Computed values

Ho2RhSi3 in P63/mmc was studied in r2SCAN meta-GGA, where its TCR at 300 K equals 0.38 % per K, its electrical resistivity at 77 K equals 4.6 μΩ-cm, its ρ_wire (8 nm, 300 K, best of three axes) equals 60 μΩ-cm, its current-weighted carrier mean free path ℓ (300 K) equals 11 nm, its Drude lifetime τD at T = 300 K equals 18 fs and its electronic part of the thermal conductivity at 300 K derived from the electrical resistivity via the W–F law equals 22 W/mK. Within PBEsol + SOC, BaSn3 in P63/mmc is found to have a TCR at 300 K of 0.34 % per K, an electrical resistivity at 77 K of 7.7 μΩ-cm, a ρ_wire (8 nm, 300 K, best of three axes) of 19 μΩ-cm, a current-weighted carrier mean free path ℓ (300 K) of 6.1 nm, a Drude lifetime τD at T = 300 K of 6.1 fs and an electronic part of the thermal conductivity at 300 K derived from the electrical resistivity via the W–F law of 21 W/mK. Within r2SCAN meta-GGA, PtSi in I4/mcm is found to have a TCR at 300 K of 0.38 % per K, an electrical resistivity at 77 K of 3.4 μΩ-cm, a ρ_wire (8 nm, 300 K, best of three axes) of 34 μΩ-cm, a current-weighted carrier mean free path ℓ (300 K) of 19 nm, a Drude lifetime τD at T = 300 K of 24 fs and an electronic part of the thermal conductivity at 300 K derived from the electrical resistivity via the W–F law of 37 W/mK. YScAu4 in P4/mmm was studied in r2SCAN meta-GGA, where its TCR at 300 K equals 0.35 % per K, its electrical resistivity at 77 K equals 2.3 μΩ-cm, its ρ_wire (8 nm, 300 K, best of three axes) equals 28 μΩ-cm, its current-weighted carrier mean free path ℓ (300 K) equals 15 nm, its Drude lifetime τD at T = 300 K equals 21 fs and its electronic part of the thermal conductivity at 300 K derived from the electrical resistivity via the W–F law equals 62 W/mK.